r2SCAN gives an ordered substitutional alloy with Ag occupying 1/16 of the Cu sites in Cu [Fm3̄m] (neutral Cu₁₅Ag cell of space group Im-3m, uniaxial tension along [110], other stress components relaxed) a true stress σ at a tensile strain of 1% of 1.34 GPa, a true stress σ at a tensile strain of 2.5% of 2.85 GPa, a true stress σ at a tensile strain of 5% of 4.41 GPa, a true stress σ at a tensile strain of 6.2% of 4.70 GPa, a true stress σ at a tensile strain of 7.5% of 4.79 GPa and a true stress σ at a tensile strain of 8.1% of 4.74 GPa.
RPBE predicts that cubic BAs [F4̄3m] (tensile loading in the [221] direction, uniaxial stress state) has a true stress σ at a tensile strain of 15% of 25.6 GPa and a true stress σ at a tensile strain of 17.5% of 24.8 GPa.
PBEsol predicts that cubic ZrN [Fm3̄m] (constant hydrostatic P = −2 GPa, tension ∥ [111], other σij relaxed, σ and ε referenced to the state under P alone) (remark: past the first instability in r2SCAN) has a true stress σ at a tensile strain of 35% of 86.7 GPa, a true stress σ at a tensile strain of 37.5% of 88.7 GPa, a true stress σ at a tensile strain of 40% of 89.9 GPa, a true stress σ at a tensile strain of 42.5% of 90.5 GPa, a true stress σ at a tensile strain of 45% of 89.8 GPa and a true stress σ at a tensile strain of 47.5% of 88.1 GPa.
r2SCAN gives cubic PtAl₂ [Fm3̄m] (C1 (fluorite) structure, pulled along [100] with a hydrostatic tensile preload held at 2 GPa, other stresses relaxed, stress and strain net of the preload) (remark: past the first instability in r2SCAN) a true stress σ at a tensile strain of 25% of 20.9 GPa, a true stress σ at a tensile strain of 27.5% of 23.1 GPa, a true stress σ at a tensile strain of 30% of 25.3 GPa, a true stress σ at a tensile strain of 32.5% of 27.6 GPa, a true stress σ at a tensile strain of 35% of 29.8 GPa and a true stress σ at a tensile strain of 37.5% of 31.6 GPa.
RPBE predicts that Be [P63/mmc] (in tension along [10-10], other stresses relaxed) has a true stress σ at a tensile strain of 15% of 27.8 GPa, a true stress σ at a tensile strain of 17.5% of 28.7 GPa, a true stress σ at a tensile strain of 20% of 28.8 GPa, a true stress σ at a tensile strain of 22.5% of 28.6 GPa and a true stress σ at a tensile strain of 25% of 27.9 GPa.
r2SCAN gives tetragonal NbAl₃ [I4/mmm] (D0₂₂, uniaxial tension along [111], other stresses relaxed) (remark: past the first instability in r2SCAN) a true stress σ at a tensile strain of 30% of 22.6 GPa.
PBEsol predicts that an ordered substitutional alloy with Nb occupying 1/8 of the Ti sites in TiN [Fm3̄m] (neutral Ti7NbN8 cell of symmetry Fm-3m, in tension along [100], other stresses relaxed) has a true stress σ at a tensile strain of 1% of 5.67 GPa, a true stress σ at a tensile strain of 2.5% of 13.2 GPa, a true stress σ at a tensile strain of 5% of 23.0 GPa, a true stress σ at a tensile strain of 7.5% of 29.9 GPa, a true stress σ at a tensile strain of 10% of 33.9 GPa and a true stress σ at a tensile strain of 12.5% of 35.3 GPa.
r2SCAN gives HfB2 [P6/mmm] (AlB2-type structure, in tension along [2-1-10], other stresses relaxed) (remark: past the first instability in r2SCAN) a true stress σ at a tensile strain of 27.5% of 62.7 GPa, a true stress σ at a tensile strain of 30% of 61.9 GPa and a true stress σ at a tensile strain of 32.5% of 60.2 GPa.
r2SCAN predicts that CoAl [Pm-3m] (under a constant hydrostatic pressure of 8 GPa, in tension along [111], other stresses relaxed, stress and strain counted from the hydrostatic state) (remark: run without spin, though a magnetic state lies lower at the highest stress) has a true stress σ at a tensile strain of 1% of 4.20 GPa, a true stress σ at a tensile strain of 2.5% of 9.79 GPa, a true stress σ at a tensile strain of 5% of 17.7 GPa, a true stress σ at a tensile strain of 7.5% of 23.9 GPa, a true stress σ at a tensile strain of 10% of 28.6 GPa and a true stress σ at a tensile strain of 12.5% of 32.2 GPa.